First-principles data

Formula, Space group, System, Functional, Remark, Result
SnPtSe₄, -, "two-dimensional (2D) nanosheet, both in-plane lattice constants changed by +1%", HSE06@PBE, -, E_vac − E_CBM 4.5 eV
MoNi₂Cu, "Fm3̄m, no. 225", -, PET-OMat-S (machine-learned potential), without LO-TO splitting, highest optical phonon frequency at Γ 232 cm-1
ordered HgSe₀.₅Te₀.₅, "P3m1, no. 156", -, PET-OMat-S (machine-learned potential), -, lowest zone-center optical phonon frequency (negative if imaginary) 21.45 cm-1
Al₂NP, "P4̄m2, no. 115", cell parameters taken from Ga₂NP, LDA, -, G_Hill 67.47 GPa; Young's modulus (Voigt–Reuss–Hill average) 167.4 GPa; C11 216.5 GPa; C12 42.97 GPa; C13 78.99 GPa
InGaN2, P3m1, -1.5% biaxial strain in the (11-20) plane, PBE, -, lattice constant a 3.371 Å; cell parameter along the c axis 5.478 Å; mass density 6.462 g cm⁻³; mean nearest-neighbour distance 2.001 Å; smallest first-neighbour distance of gallium 1.931 Å; longest Ga bond length in the first coordination shell 2.049 Å
GdYPt₂Sn₂, "R3m, no. 160", cell parameters taken from GdYPt₂Bi₂, HSE06, -, largest atomic spin magnetic moment 6.984 μ_B
Na₂SrCdSb₂, "Pmc2₁, no. 26", -, PBEsol, doubtful: the gap is so narrow that the bands may be inverted, average electron effective mass 0.04 m0
HfZr₂O₆, "I4/mmm, no. 139", -, GW (G0W0 from PBEsol), -, calculated E_gap 5.0 eV
InAlSb2, P3m1, -, r2SCAN, -, formation energy -0.2 eV atom⁻¹
ZrHfO4, P-4m2, -, PBE, doubtful, lowest zone-center optical phonon frequency (negative if imaginary) 54.31 cm-1
ilmenite-type MgSnO₃, "R3̄, no. 148", at 5 GPa, LDA, doubtful: it includes the strain energy of another functional's geometry, relative enthalpy ΔH vs. the R32 polymorph -11.77 meV/atom
Zr₂SnPtS₈, "C2/c, no. 15", -, PBE, -, formation energy -0.9 eV atom⁻¹